When a fluorine-for-oxygen substitution in corundum (Al2O3) (1E20 defects/cc, defect charge +1, free-carrier scattering off) is calculated with PBEsol (partly with r²SCAN force constants) + T-matrix and Boltzmann transport (remark: the same calculation in r2SCAN missed its lab check on dopants that give free carriers), the average phonon-defect relaxation rate 1/τ at 2 THz, mass mismatch only is 0.00096 ns⁻¹, the average phonon-defect relaxation rate 1/τ at 3 THz, mass mismatch only is 0.0050 ns⁻¹, the average phonon-defect relaxation rate 1/τ at 4 THz, mass mismatch only is 0.016 ns⁻¹, the average phonon-defect relaxation rate 1/τ at 6 THz, mass mismatch only is 0.099 ns⁻¹, the average phonon-defect relaxation rate 1/τ at 8 THz, mass mismatch only is 0.25 ns⁻¹ and the average phonon-defect relaxation rate 1/τ at 12 THz, mass mismatch only is 4.7 ns⁻¹.

We ran HSE06 (partly with r²SCAN force constants) + T-matrix and Boltzmann transport on tungsten at a substitutional site in C (Fd-3m) (charge state +1, 1 unpaired electron, free-carrier scattering neglected, defect concentration 1 × 10²⁰ cm⁻³) (remark: the same calculation in r2SCAN missed its lab check on dopants that give free carriers; leaves out scattering by the defect's spin or reorientation; rough, as its electronic state depends on the k-points; the force constants are rough) and found that its average phonon-defect relaxation rate 1/τ at 4 THz, mass mismatch only is 24 ns⁻¹, its average phonon-defect relaxation rate 1/τ at 6 THz, mass mismatch only is 1300 ns⁻¹, its average phonon-defect relaxation rate 1/τ at 8 THz, mass mismatch only is 270 ns⁻¹, its average phonon-defect relaxation rate 1/τ at 12 THz, mass mismatch only is 78 ns⁻¹, its average phonon-defect relaxation rate 1/τ at 16 THz, mass mismatch only is 55 ns⁻¹ and its average phonon-defect relaxation rate 1/τ at 24 THz, mass mismatch only is 75 ns⁻¹.

We ran HSE06 (partly with r²SCAN force constants) + T-matrix and Boltzmann transport on a nitrogen-for-oxygen substitution in beta-Ga2O3 (threefold-coordinated O site with two tetrahedral Ga neighbors, +1 charge state, N displaced off-site, free-carrier scattering neglected, defect concentration 1×10²⁰ cm⁻³) (remark: the same calculation in r2SCAN missed its lab check on dopants that give free carriers; the longest shear waves are probably too slow) and found that its average phonon-defect relaxation rate 1/τ at 1 THz, mass mismatch only is 5.9e-05 ns⁻¹.

When H on As's site in zinc-blende AlAs (F-43m) (neutral, H relaxed off the site, like an interstitial beside a vacancy, 1e20 defects/cm³) is calculated with r²SCAN + T-matrix and Boltzmann transport (remark: this method missed its lab check), the average phonon-defect relaxation rate 1/τ at 0.5 THz, mass mismatch only is 0.015 ns⁻¹, the average phonon-defect relaxation rate 1/τ at 1 THz, mass mismatch only is 0.23 ns⁻¹, the average phonon-defect relaxation rate 1/τ at 1.5 THz, mass mismatch only is 1.2 ns⁻¹, the average phonon-defect relaxation rate 1/τ at 2 THz, mass mismatch only is 3.7 ns⁻¹, the average phonon-defect relaxation rate 1/τ at 3 THz, mass mismatch only is 23 ns⁻¹ and the average phonon-defect relaxation rate 1/τ at 4 THz, mass mismatch only is 70 ns⁻¹.

When a nickel-for-carbon substitution in zinc-blende SiC (with 1 × 10²⁰ cm⁻³ of charge-neutral defects) is calculated with PBEsol (partly with r²SCAN force constants) + T-matrix and Boltzmann transport (remark: the same calculation in r2SCAN missed its lab check; from a small supercell, whose images affect the defect strongly; the force constants are rough), the average phonon-defect relaxation rate 1/τ at 2 THz, mass mismatch only is 0.23 ns⁻¹, the average phonon-defect relaxation rate 1/τ at 3 THz, mass mismatch only is 1.5 ns⁻¹, the average phonon-defect relaxation rate 1/τ at 4 THz, mass mismatch only is 6.8 ns⁻¹, the average phonon-defect relaxation rate 1/τ at 6 THz, mass mismatch only is 100 ns⁻¹, the average phonon-defect relaxation rate 1/τ at 8 THz, mass mismatch only is 95 ns⁻¹ and the average phonon-defect relaxation rate 1/τ at 12 THz, mass mismatch only is 52 ns⁻¹.

We ran r²SCAN + T-matrix and Boltzmann transport on a tantalum-for-silicon substitution in zinc-blende GeSi (ordered model, q = +1, Ta relaxed off-site, interstitial–vacancy-like geometry, without phonon–carrier scattering, n_def = 1×10²⁰ cm⁻³) (remark: this method missed its lab check on dopants that give free carriers; the real, disordered material conducts heat much less well) and found that its average phonon-defect relaxation rate 1/τ at 0.5 THz, mass mismatch only is 0.046 ns⁻¹, its average phonon-defect relaxation rate 1/τ at 1 THz, mass mismatch only is 1.0 ns⁻¹, its average phonon-defect relaxation rate 1/τ at 1.5 THz, mass mismatch only is 10 ns⁻¹, its average phonon-defect relaxation rate 1/τ at 2 THz, mass mismatch only is 130 ns⁻¹, its average phonon-defect relaxation rate 1/τ at 3 THz, mass mismatch only is 56 ns⁻¹ and its average phonon-defect relaxation rate 1/τ at 4 THz, mass mismatch only is 36 ns⁻¹.

When a manganese-for-gallium substitution in GaN (charge state -1, 5 unpaired electrons, free-carrier scattering neglected, defect concentration 1 × 10²⁰ cm⁻³) is calculated with r²SCAN + T-matrix and Boltzmann transport (remark: this method missed its lab check on dopants that give free carriers; leaves out scattering by the defect's spin or reorientation), the average phonon-defect relaxation rate 1/τ at 1 THz, mass mismatch only is 0.0020 ns⁻¹, the average phonon-defect relaxation rate 1/τ at 1.5 THz, mass mismatch only is 0.010 ns⁻¹, the average phonon-defect relaxation rate 1/τ at 2 THz, mass mismatch only is 0.034 ns⁻¹, the average phonon-defect relaxation rate 1/τ at 3 THz, mass mismatch only is 0.20 ns⁻¹, the average phonon-defect relaxation rate 1/τ at 4 THz, mass mismatch only is 0.96 ns⁻¹ and the average phonon-defect relaxation rate 1/τ at 6 THz, mass mismatch only is 7.0 ns⁻¹.

We ran HSE06 (partly with r²SCAN force constants) + T-matrix and Boltzmann transport on a tin-for-phosphorus substitution in GaP (1E20 defects/cc, defect charge -1, free-carrier scattering off) (remark: the same calculation in r2SCAN missed its lab check on dopants that give free carriers) and found that its average phonon-defect relaxation rate 1/τ at 0.5 THz, mass mismatch only is 0.014 ns⁻¹, its average phonon-defect relaxation rate 1/τ at 1 THz, mass mismatch only is 0.28 ns⁻¹, its average phonon-defect relaxation rate 1/τ at 1.5 THz, mass mismatch only is 2.2 ns⁻¹, its average phonon-defect relaxation rate 1/τ at 2 THz, mass mismatch only is 15 ns⁻¹ and its average phonon-defect relaxation rate 1/τ at 3 THz, mass mismatch only is 36 ns⁻¹.

When a phosphorus-for-germanium substitution in argutite (GeO2) (1E20 defects/cc, defect charge +1, free-carrier scattering off) is calculated with HSE06 (partly with r²SCAN force constants) + T-matrix and Boltzmann transport (remark: the same calculation in r2SCAN missed its lab check on dopants that give free carriers), the average phonon-defect relaxation rate 1/τ at 1.5 THz, mass mismatch only is 0.049 ns⁻¹, the average phonon-defect relaxation rate 1/τ at 2 THz, mass mismatch only is 0.15 ns⁻¹, the average phonon-defect relaxation rate 1/τ at 3 THz, mass mismatch only is 0.81 ns⁻¹, the average phonon-defect relaxation rate 1/τ at 4 THz, mass mismatch only is 3.3 ns⁻¹, the average phonon-defect relaxation rate 1/τ at 6 THz, mass mismatch only is 27 ns⁻¹ and the average phonon-defect relaxation rate 1/τ at 8 THz, mass mismatch only is 50 ns⁻¹.

When Cr on Al's site in wurtzite AlN (P63mc) (charge +1, 2 unpaired electrons, no free-carrier scattering, 1e20 defects/cm³) is calculated with HSE06 (partly with r²SCAN force constants) + T-matrix and Boltzmann transport (remark: the same calculation in r2SCAN missed its lab check on dopants that give free carriers; leaves out scattering by the defect's spin or reorientation), the average phonon-defect relaxation rate 1/τ at 2 THz, mass mismatch only is 0.11 ns⁻¹, the average phonon-defect relaxation rate 1/τ at 3 THz, mass mismatch only is 0.65 ns⁻¹, the average phonon-defect relaxation rate 1/τ at 4 THz, mass mismatch only is 2.7 ns⁻¹, the average phonon-defect relaxation rate 1/τ at 6 THz, mass mismatch only is 37 ns⁻¹, the average phonon-defect relaxation rate 1/τ at 8 THz, mass mismatch only is 47 ns⁻¹ and the average phonon-defect relaxation rate 1/τ at 12 THz, mass mismatch only is 37 ns⁻¹.

We ran r²SCAN + T-matrix and Boltzmann transport on a germanium-for-gallium substitution in ZnInGaO4 (R3m) (ordered model, q = +1, n_def = 1×10²⁰ cm⁻³, without phonon-carrier scattering) (remark: this method missed its lab check on dopants that give free carriers; the real, disordered material conducts heat much less well) and found that its average phonon-defect relaxation rate 1/τ at 0.5 THz, mass mismatch only is 9.9e-06 ns⁻¹, its average phonon-defect relaxation rate 1/τ at 1 THz, mass mismatch only is 0.00016 ns⁻¹, its average phonon-defect relaxation rate 1/τ at 1.5 THz, mass mismatch only is 0.00084 ns⁻¹, its average phonon-defect relaxation rate 1/τ at 2 THz, mass mismatch only is 0.0026 ns⁻¹, its average phonon-defect relaxation rate 1/τ at 3 THz, mass mismatch only is 0.0052 ns⁻¹ and its average phonon-defect relaxation rate 1/τ at 4 THz, mass mismatch only is 0.037 ns⁻¹.

When iridium at a substitutional site in Si (1E20 defects/cc, defect charge +1, free-carrier scattering off) is calculated with PBEsol (partly with r²SCAN force constants) + T-matrix and Boltzmann transport (remark: the same calculation in r2SCAN missed its lab check on dopants that give free carriers; from a small supercell, whose images affect the defect strongly), the average phonon-defect relaxation rate 1/τ at 1 THz, mass mismatch only is 1.6 ns⁻¹, the average phonon-defect relaxation rate 1/τ at 1.5 THz, mass mismatch only is 18 ns⁻¹, the average phonon-defect relaxation rate 1/τ at 2 THz, mass mismatch only is 330 ns⁻¹, the average phonon-defect relaxation rate 1/τ at 3 THz, mass mismatch only is 77 ns⁻¹, the average phonon-defect relaxation rate 1/τ at 4 THz, mass mismatch only is 50 ns⁻¹ and the average phonon-defect relaxation rate 1/τ at 6 THz, mass mismatch only is 59 ns⁻¹.

When Hf on Si's site in β-Si3N4 (P63/m) (neutral, 1e20 defects/cm³) is calculated with HSE06 (partly with r²SCAN force constants) + T-matrix and Boltzmann transport (remark: the same calculation in r2SCAN missed its lab check; this method makes the pure crystal's conductivity far too high), the average phonon-defect relaxation rate 1/τ at 2 THz, mass mismatch only is 5.9 ns⁻¹, the average phonon-defect relaxation rate 1/τ at 3 THz, mass mismatch only is 79 ns⁻¹, the average phonon-defect relaxation rate 1/τ at 4 THz, mass mismatch only is 350 ns⁻¹, the average phonon-defect relaxation rate 1/τ at 6 THz, mass mismatch only is 150 ns⁻¹, the average phonon-defect relaxation rate 1/τ at 8 THz, mass mismatch only is 84 ns⁻¹ and the average phonon-defect relaxation rate 1/τ at 12 THz, mass mismatch only is 71 ns⁻¹.

We ran HSE06 (partly with r²SCAN force constants) + T-matrix and Boltzmann transport on Se on As's site in zinc-blende GaAs (F-43m) (charge +1, no free-carrier scattering, 1e20 defects/cm³) (remark: the same calculation in r2SCAN missed its lab check on dopants that give free carriers) and found that its average phonon-defect relaxation rate 1/τ at 0.5 THz, mass mismatch only is 3.5e-05 ns⁻¹, its average phonon-defect relaxation rate 1/τ at 1 THz, mass mismatch only is 0.00066 ns⁻¹, its average phonon-defect relaxation rate 1/τ at 1.5 THz, mass mismatch only is 0.0048 ns⁻¹, its average phonon-defect relaxation rate 1/τ at 2 THz, mass mismatch only is 0.035 ns⁻¹, its average phonon-defect relaxation rate 1/τ at 3 THz, mass mismatch only is 0.067 ns⁻¹ and its average phonon-defect relaxation rate 1/τ at 4 THz, mass mismatch only is 0.022 ns⁻¹.

We ran HSE06 (partly with r²SCAN force constants) + T-matrix and Boltzmann transport on a tin-for-phosphorus substitution in c-BP (1E20 defects/cc, defect charge -1, free-carrier scattering off) (remark: the same calculation in r2SCAN missed its lab check on dopants that give free carriers) and found that its average phonon-defect relaxation rate 1/τ at 1.5 THz, mass mismatch only is 0.31 ns⁻¹, its average phonon-defect relaxation rate 1/τ at 2 THz, mass mismatch only is 1.2 ns⁻¹, its average phonon-defect relaxation rate 1/τ at 3 THz, mass mismatch only is 9.9 ns⁻¹, its average phonon-defect relaxation rate 1/τ at 4 THz, mass mismatch only is 88 ns⁻¹, its average phonon-defect relaxation rate 1/τ at 6 THz, mass mismatch only is 180 ns⁻¹ and its average phonon-defect relaxation rate 1/τ at 8 THz, mass mismatch only is 80 ns⁻¹.

When an antimony-for-aluminum substitution in zinc-blende AlP (with 1 × 10²⁰ cm⁻³ of charge-neutral defects) is calculated with HSE06 (partly with r²SCAN force constants) + T-matrix and Boltzmann transport (remark: the same calculation in r2SCAN missed its lab check; from a small supercell, whose images affect the defect strongly; rough, as an atom is too loosely held to be harmonic; the force constants are rough), the average phonon-defect relaxation rate 1/τ at 1 THz, mass mismatch only is 0.52 ns⁻¹, the average phonon-defect relaxation rate 1/τ at 1.5 THz, mass mismatch only is 4.2 ns⁻¹, the average phonon-defect relaxation rate 1/τ at 2 THz, mass mismatch only is 30 ns⁻¹, the average phonon-defect relaxation rate 1/τ at 3 THz, mass mismatch only is 200 ns⁻¹, the average phonon-defect relaxation rate 1/τ at 4 THz, mass mismatch only is 70 ns⁻¹ and the average phonon-defect relaxation rate 1/τ at 6 THz, mass mismatch only is 56 ns⁻¹.

When a tantalum-for-tin substitution in cassiterite (SnO2) (1E20 defects/cc, defect charge +1, free-carrier scattering off) is calculated with HSE06 (partly with r²SCAN force constants) + T-matrix and Boltzmann transport (remark: the same calculation in r2SCAN missed its lab check on dopants that give free carriers), the average phonon-defect relaxation rate 1/τ at 1.5 THz, mass mismatch only is 0.28 ns⁻¹, the average phonon-defect relaxation rate 1/τ at 2 THz, mass mismatch only is 1.2 ns⁻¹, the average phonon-defect relaxation rate 1/τ at 3 THz, mass mismatch only is 17 ns⁻¹, the average phonon-defect relaxation rate 1/τ at 4 THz, mass mismatch only is 18 ns⁻¹, the average phonon-defect relaxation rate 1/τ at 6 THz, mass mismatch only is 14 ns⁻¹ and the average phonon-defect relaxation rate 1/τ at 8 THz, mass mismatch only is 10 ns⁻¹.

We ran r²SCAN + T-matrix and Boltzmann transport on selenium at a substitutional site in Ge (charge state +1, 1 unpaired electron, free-carrier scattering neglected, defect concentration 1 × 10²⁰ cm⁻³) (remark: this method missed its lab check on dopants that give free carriers; leaves out scattering by the defect's spin or reorientation; sensitive to a small gap between the defect's levels) and found that its average phonon-defect relaxation rate 1/τ at 0.5 THz, mass mismatch only is 8.4e-05 ns⁻¹, its average phonon-defect relaxation rate 1/τ at 1 THz, mass mismatch only is 0.0015 ns⁻¹, its average phonon-defect relaxation rate 1/τ at 1.5 THz, mass mismatch only is 0.011 ns⁻¹, its average phonon-defect relaxation rate 1/τ at 2 THz, mass mismatch only is 0.097 ns⁻¹, its average phonon-defect relaxation rate 1/τ at 3 THz, mass mismatch only is 0.25 ns⁻¹ and its average phonon-defect relaxation rate 1/τ at 4 THz, mass mismatch only is 0.10 ns⁻¹.

When a lithium-for-zinc substitution in ZnO (1E20 defects/cc, defect charge -1, free-carrier scattering off) is calculated with PBEsol (partly with r²SCAN force constants) + T-matrix and Boltzmann transport (remark: the same calculation in r2SCAN missed its lab check on dopants that give free carriers; the longest shear waves are probably too slow), the average phonon-defect relaxation rate 1/τ at 0.5 THz, mass mismatch only is 0.0097 ns⁻¹ and the average phonon-defect relaxation rate 1/τ at 1 THz, mass mismatch only is 0.14 ns⁻¹.

We ran r²SCAN + T-matrix and Boltzmann transport on Mg on Al's site in AlSb (F-43m) (charge -1, no free-carrier scattering, 1e20 defects/cm³) (remark: this method missed its lab check on dopants that give free carriers) and found that its average phonon-defect relaxation rate 1/τ at 0.5 THz, mass mismatch only is 3.3e-05 ns⁻¹, its average phonon-defect relaxation rate 1/τ at 1 THz, mass mismatch only is 0.00065 ns⁻¹, its average phonon-defect relaxation rate 1/τ at 1.5 THz, mass mismatch only is 0.0066 ns⁻¹, its average phonon-defect relaxation rate 1/τ at 2 THz, mass mismatch only is 0.036 ns⁻¹ and its average phonon-defect relaxation rate 1/τ at 3 THz, mass mismatch only is 0.044 ns⁻¹.

We ran r²SCAN + T-matrix and Boltzmann transport on a silicon-for-hafnium substitution in m-HfO2 (1E20 defects/cc, defect charge -2, free-carrier scattering off) (remark: this method missed its lab check on dopants that give free carriers; the host's anharmonic force constants fit less well than usual) and found that its average phonon-defect relaxation rate 1/τ at 1.5 THz, mass mismatch only is 0.72 ns⁻¹, its average phonon-defect relaxation rate 1/τ at 2 THz, mass mismatch only is 2.2 ns⁻¹, its average phonon-defect relaxation rate 1/τ at 3 THz, mass mismatch only is 13 ns⁻¹, its average phonon-defect relaxation rate 1/τ at 4 THz, mass mismatch only is 37 ns⁻¹, its average phonon-defect relaxation rate 1/τ at 6 THz, mass mismatch only is 51 ns⁻¹ and its average phonon-defect relaxation rate 1/τ at 8 THz, mass mismatch only is 19 ns⁻¹.

We ran HSE06 (partly with r²SCAN force constants) + T-matrix and Boltzmann transport on Rh on In's site in bixbyite In2O3 (Ia-3) (S6-symmetric In site, neutral, 1e20 defects/cm³) (remark: the same calculation in r2SCAN missed its lab check) and found that its average phonon-defect relaxation rate 1/τ at 0.5 THz, mass mismatch only is 0.00016 ns⁻¹, its average phonon-defect relaxation rate 1/τ at 1 THz, mass mismatch only is 0.0025 ns⁻¹, its average phonon-defect relaxation rate 1/τ at 1.5 THz, mass mismatch only is 0.014 ns⁻¹, its average phonon-defect relaxation rate 1/τ at 2 THz, mass mismatch only is 0.053 ns⁻¹, its average phonon-defect relaxation rate 1/τ at 3 THz, mass mismatch only is 0.82 ns⁻¹ and its average phonon-defect relaxation rate 1/τ at 4 THz, mass mismatch only is 1.2 ns⁻¹.

We ran PBEsol (partly with r²SCAN force constants) + T-matrix and Boltzmann transport on a phosphorus-for-oxygen substitution in MgO (1 × 10²⁰ cm⁻³ neutral defects, each with 1 unpaired spin) (remark: the same calculation in r2SCAN missed its lab check; leaves out scattering by the defect's spin or reorientation; the change in the bonds probably reaches beyond the atoms calculated; sensitive to a small gap between the defect's levels) and found that its average phonon-defect relaxation rate 1/τ at 2 THz, mass mismatch only is 0.037 ns⁻¹, its average phonon-defect relaxation rate 1/τ at 3 THz, mass mismatch only is 0.20 ns⁻¹, its average phonon-defect relaxation rate 1/τ at 4 THz, mass mismatch only is 0.67 ns⁻¹, its average phonon-defect relaxation rate 1/τ at 6 THz, mass mismatch only is 4.4 ns⁻¹, its average phonon-defect relaxation rate 1/τ at 8 THz, mass mismatch only is 10 ns⁻¹ and its average phonon-defect relaxation rate 1/τ at 12 THz, mass mismatch only is 20 ns⁻¹.

We ran r²SCAN + T-matrix and Boltzmann transport on V on In's site in zinc-blende InP (F-43m) (neutral, 2 unpaired electrons, 1e20 defects/cm³) (remark: this method missed its lab check; leaves out scattering by the defect's spin or reorientation) and found that its average phonon-defect relaxation rate 1/τ at 0.5 THz, mass mismatch only is 0.015 ns⁻¹, its average phonon-defect relaxation rate 1/τ at 1 THz, mass mismatch only is 0.30 ns⁻¹, its average phonon-defect relaxation rate 1/τ at 1.5 THz, mass mismatch only is 2.3 ns⁻¹, its average phonon-defect relaxation rate 1/τ at 2 THz, mass mismatch only is 13 ns⁻¹ and its average phonon-defect relaxation rate 1/τ at 3 THz, mass mismatch only is 60 ns⁻¹.